* orthorhombic In4Ba5Te4S7 (Imm2, #44): r²SCAN0 E_f -1.67 eV atom⁻¹
* barite-type PbSO4: GGA-PBEsol E_f -1.52 eV atom⁻¹ [experimental value: formation enthalpy = -920 kJ/mol, or -1.59 eV/atom (orthorhombic)]
* orthorhombic Cu2CsI3 (Cmcm, #63): optB88-vdW E_f -0.66 eV atom⁻¹
* La4FeSb2Se10 (Pbcm): HSE E_f -1.50 eV atom⁻¹
* monoclinic K2Si2O5 (Cc, #9): vdW-DF2 E_f -2.71 eV atom⁻¹ [experimental value: formation enthalpy = -2508.7 kJ/mol (monoclinic, 298 K)]
* monoclinic MnPS3 (C2/m, #12): optB86b-vdW E_f -0.43 eV atom⁻¹
* orthorhombic NbCsB2O6 (Pmn21, #31): r²SCANh E_f -2.73 eV atom⁻¹
* α-Cd3P2 (P42/nmc, #137): revPBE E_f -0.09 eV atom⁻¹ [experimental value: formation enthalpy = -113 kJ/mol (298 K)]
* wurtzite AlN (P63mc): RPBE E_f -1.22 eV atom⁻¹ [experimental value: formation enthalpy = -76.1 kcal/mol (298 K, dissociation pressure)]
* tetragonal Au2Tm (I4/mmm, #139): MACE-MPA-0 (a learned potential that was trained on PBE), at its own relaxed structure and not DFT's E_f -0.89 eV atom⁻¹
* zircon-type VGdO4: r²SCAN0 E_f -3.29 eV atom⁻¹
* orthorhombic Os2Si3 (Pbcn, #60): AM05 E_f -0.53 eV atom⁻¹ [experimental value: formation enthalpy = -49.5 kcal/mol (298 K)]